Computed values

PET-OMAD-S+D3(BJ) (machine-learned potential) predicts that Bi3SbS2Te4 (Pm) has a volume of 28.4 Å³/atom.
r2SCAN+rVV10 gives LaOH (#216) a volume of 15.1 Å³/atom.